{"compound": "Pb2TiSnO6", "space_group": "Pmm2", "method": "MACE-MPA-0 (machine-learned potential)", "remark": "without LO-TO splitting", "top zone-centre optical mode [1/cm]": 701}